Simulation summary

According to r²SCAN on HSE06 geometries, a Ga–Ni defect pair (Ga_Si–Ni_i) in diamond cubic Si (Fd-3m, cubic) (charge 0, spin 1/2, about Cs symmetry, nucleus: Ni with 5 Si at 2.31 to 2.36 Å and 1 Ga at 2.37 Å, part of the defect and with the most spin) (remark: not checked against measurements) has a nuclear quadrupole coupling constant e²qQ/h of ⁶¹Ni of -5.40 MHz.

According to PBEsol on HSE06 geometries, Ni incorporated on the Ge sublattice (Ni_Ge) in argutite (GeO2) (charge -1, spin 1/2, about D2h symmetry, nucleus: Ni with 6 O at 1.88 to 2.00 Å, part of the defect and with the most spin) (remark: not checked against measurements) has a nuclear quadrupole coupling constant e²qQ/h of ⁶¹Ni of -52.0 MHz.

At the DFT-HSE06 level, Ni incorporated on the B sublattice (Ni_B) in zinc blende BN (charge +1, spin 1, about Cs symmetry, nucleus: Ni with 4 N at 1.77 Å, part of the defect and with the most spin) (remark: not checked against measurements) shows a nuclear quadrupole coupling constant e²qQ/h of ⁶¹Ni of 50.7 MHz and an asymmetry parameter η of 0.15.